First-principles data

| Compound | Functional | Remark | Result |
|---|---|---|---|
| Sr (111) on top of C (0001) (graphite structure) | r²SCAN+rVV10 | this method failed its lab check | work of separation W_sep 0.92 J m⁻²; W_ad (capped at 2γ_metal) 0.86 J m⁻²; Young–Dupré contact angle 0 ° |
| PdGa5 on top of ZnO (000-1) | r²SCAN with HSE06 band edges | this method failed its lab check | Schottky barrier to the conduction band -0.32 eV; Schottky barrier to the valence band 2.82 eV |
| MoP on top of GaAs (100) | r²SCAN with HSE06 band edges | this method failed its lab check | Schottky barrier to the conduction band 1.01 eV; Schottky barrier to the valence band 0.21 eV |
| CrB-type NiB (010)/t-HfO2 (001) interface | r²SCAN+rVV10 | this method failed a lab check: work of separation | work of separation W_sep 0.64 J m⁻² |
| Tm on top of GaN (000-1) | r²SCAN with HSE06 band edges | this method failed its lab check; 4f levels left out | Schottky barrier to the conduction band 0.34 eV; Schottky barrier to the valence band 2.81 eV |
| Sb (0001) on top of C (001) (diamond structure) | r²SCAN+rVV10 | - | interface distance d_int 1.76 Å |
| tetragonal Si3Ge (112) [diamond structure (110)]/tetragonal ZnSiAs2 (110) | HSE06 | not checked against measurements | VBO (Si3Ge relative to ZnSiAs2) 0.32 eV; CBO (Si3Ge relative to ZnSiAs2) -0.53 eV |
| orthorhombic Ba2PdF6 (100) contacted by L12 VRh3 (100) | r²SCAN+rVV10 with HSE06 band edges | this method failed a lab check: a barrier's change between two metals on one substrate | Schottky barrier to the conduction band 1.14 eV; Schottky barrier to the valence band 2.88 eV |